Task: estimate the r²SCAN+U result for orthorhombic BaMo₂O₄ [Cmcm].
Answer: magnetic moment 0.00 Bohr magnetons per atom

Q: What does r²SCAN+rVV10 give for rhombohedral Zr₂OSe₃ [R3̄m]?
A: The magnetic moment is 0.00 Bohr magnetons per atom.

Q: What does r²SCAN give for PtInAl [P4/nmm]?
A: The magnetic moment is 0.00 Bohr magnetons per atom.

Q: What does r²SCAN give for triclinic Lu₂MgZr₄O₁₂ [P1]?
A: The magnetic moment is 0.00 Bohr magnetons per atom.

Task: estimate the r²SCAN+U result for orthorhombic MoF₄ [Cmmm].
Answer: magnetic moment 0.00 Bohr magnetons per atom

Task: estimate the r²SCAN+U+rVV10 result for CsCrCl3 [I4/mcm].
Answer: magnetic moment 0.80 Bohr magnetons per atom

Task: estimate the r²SCAN+rVV10 result for tetragonal LiV₃O₄ [I4/mmm].
Answer: magnetic moment 0.00 Bohr magnetons per atom

Task: estimate the r²SCAN+rVV10 result for tetragonal K₂LiYBi₂ [P4̄m2].
Answer: magnetic moment 0.00 Bohr magnetons per atom

Task: estimate the rev-vdW-DF2 result for triclinic NaNbOBr₄ [P1].
Answer: magnetic moment 0.00 Bohr magnetons per atom

Q: What does r²SCAN give for pyrite-type ZnF₂?
A: The magnetic moment is 0.00 Bohr magnetons per atom.

Task: estimate the r²SCAN result for orthorhombic RbCu₂TaSe₄ [Ama2].
Answer: magnetic moment 0.00 Bohr magnetons per atom

Q: What does r²SCAN give for cubic VTc [Fd3̄m]?
A: The magnetic moment is 0.00 Bohr magnetons per atom.

Q: What does r²SCAN give for MgZr2 [I4/mmm]?
A: The magnetic moment is 0.00 Bohr magnetons per atom.

Task: estimate the PBE result for tetragonal ScAlO [P4/nmm].
Answer: magnetic moment 0.00 Bohr magnetons per atom

Task: estimate the r²SCAN result for cubic CsCoO₂ [Fd3̄m] (remark: the magnetic order is undecided).
Answer: magnetic moment 0.25 Bohr magnetons per atom

Task: estimate the r²SCAN+U result for LiCoNbO4 [Cmc21].
Answer: magnetic moment 0.00 Bohr magnetons per atom